Calculated properties

Th₂CuAgP₂O₂ in P4̄m2, No. 115 | OFR2 | volume per atom 16 Å³/atom
La₂FeRuAl₆ in P4/mmm, No. 123, 1 + 1 superlattice | r2SCAN | calculated bandgap 0.0 eV
Ta2NiRh in Pmm2, 1 + 1 superlattice | HSE06 | density of states N(E) averaged over approximately E_F ± 0.4 eV 0.612 states/eV per atom
BaSr2CaIr4 in Pm, 2 + 2 superlattice | PBEsol | density of states N(E) averaged over approximately E_F ± 0.4 eV 0.556 states/eV per atom
TaS₂, two-dimensional crystal, two layers, parallel, S over a hollow | r²SCAN+D3(BJ) | density of states N(E) averaged over approximately E_F ± 0.2 eV 0.753 states/eV per atom | bilayer binding energy 0.418 J m-2
Ca2Al4SnGe in Cmmm | vdW-DF2 | volume per atom 23 Å³/atom
SrAu₂Sn₂ in P4/nmm, No. 129 | OFR2 (remark: doubtful: it includes the strain energy of another functional's geometry) | formation energy per atom -0.6 eV per atom
ordered Sc₀.₅In₀.₂₅Al₀.₂₅N in Pm, No. 6 | HSE06 | lowest photon energy hν with α ≥ 10 μm⁻¹ 4.346 eV | power reflection coefficient at 589 nm 17.49 % | n at 589 nm 2.437 | Im(ñ) at 589 nm 0.000 | n at 193 nm 3.055 | Im(ñ) at 193 nm 1.725
Cs₂MnCdBr₆ in P6̄m2, No. 187, 2 + 2 superlattice | r²SCAN+rVV10 (remark: not the ground state) | formation energy per atom -1.8 eV per atom
ordered Ta₀.₅Nb₀.₅S₂ in R3m, No. 160, 1 + 1 superlattice | HISS | density of states N(E) averaged over approximately E_F ± 0.4 eV 0.452 states/eV per atom
SnZnSSe in P3m1 | rev-vdW-DF2 | formation energy per atom -0.5 eV per atom
HfBiSb in P4/nmm, 1 + 1 superlattice | vdW-DF-cx (remark: doubtful: it includes the strain energy of another functional's geometry) | formation energy per atom -0.2 eV per atom
Mg₄ZnSiAl₄ in Pmmm, No. 47, 1 + 1 superlattice | PBEsol | ρ 2.759 g/cm3 | nearest-neighbor distance averaged over all atoms 2.777 Å | mean Zn–neighbor distance (12 nearest neighbors) 2.968 Å | mean Si–neighbor distance (12 nearest neighbors) 2.958 Å
ordered Ti₃Te₀.₅S₀.₅ in C2/m, No. 12, 2 + 2 superlattice | PBEsol | formation energy per atom -0.6 eV per atom
delta′-Ti₂N | LDA | calculated bandgap 0.0 eV
Mg₂NiAl in P6₃/mmc, No. 194 | MACE-MPA-0 (machine-learned potential) | B_0 72 GPa
HfBi₂ in P4/nmm, No. 129 | HSE06 | calculated bandgap 0.0 eV
Y6Ga2CN in P4/mmm, 1 + 1 superlattice | LDA | density of states N(E) averaged over approximately E_F ± 0.4 eV 0.329 states/eV per atom
Ni4Au in Immm | rVV10 | calculated bandgap 0.0 eV
Sc₃BiSbTe in P2/m, No. 10, 1 + 1 superlattice | HSE06 | formation energy per atom -1.1 eV per atom
Fe₂Co₄ZnSi in P4/nmm, No. 129, 2 + 2 superlattice | r²SCAN-L | net magnetization 1.3 μ_B/atom
FeNi4Pt in Amm2 | PBEsol | ρ 11.81 g/cm3 | nearest-neighbor distance averaged over all atoms 2.469 Å | lattice parameter a 3.581 Å | unit-cell edge length b 3.580 Å | lattice parameter c 10.65 Å | mean Ni–neighbor distance (12 nearest neighbors) 2.523 Å
chalcopyrite CuGaTe₂ in I4̄2d, No. 122 | HSE06 | formation energy per atom -0.4 eV per atom [measured: formation enthalpy -168.2 kJ/mol, or -0.4358 eV/atom]
Au₃GaTe₄ in I4̄2m, No. 121 | r²SCAN+D4 | volume per atom 30 Å³/atom